ordered AgCu2AsSe1.5S2.5 (Cm) was studied in LC-ωPBE (remark: doubtful: it includes the strain energy of another functional's geometry), where its mixing enthalpy with respect to I-42m AgCu2AsS4 and I-42m AgCu2AsSe4 equals 5.550 meV per atom.